First-principles data

HSE gives a regular N atom (as a self-trapping site) near the interface of SiO2 on Si3N4 (3.1 Å from interface 1 in a-Si3N4, coordinated by 3 Si) (remark: one site in one model; this method missed its lab check) an optical (vertical) transition level ε_opt(-1→0) with respect to the valence band maximum of amorphous Si3N4 of 1.82 eV, a relaxation energy after the vertical transition from charge -1 to 0 of 1.54 eV and a configuration coordinate displacement ΔQ for the 0/-1 transition of 3.5 amu^½ Å.